DFT results

1. TaNb2S6, two-dimensional (2D) nanosheet, using the TaNb2Se6 cell parameters: PBE work function Φ 5.47 eV
2. Rb4SnO4 (P-1), +3% axial strain in the [100] direction: AM05 calculated lowest direct bandgap 2.303 eV
3. CsCl (Pm-3m), biaxial ε_∥ = -4.5%, (110) plane: GW (G0W0 from LDA) calculated energy gap 7.45 eV; vs lab value: unstrained CsCl (CsCl type, Pm-3m): band gap = 8.3 eV (mostly low-temperature values)
4. Pb2SbVO6 (Amm2): PBE (remark: without LO-TO splitting) highest optical phonon frequency at Γ 818 cm⁻¹
5. Cd3Zn5S8 (P3m1): r2SCAN volume per atom 21.7 A^3/atom
6. MoReTe4 (P-6m2), 8 GPa: rev-vdW-DF2 relative volume variation -13.93 %
7. MnFeNi (P3m1), -1.5% axial strain in the [0001] direction: PBEsol mean transverse normal strain 0.299 %
8. AgInSn (Imm2): PBEsol ΔH_f 0.04 eV/atom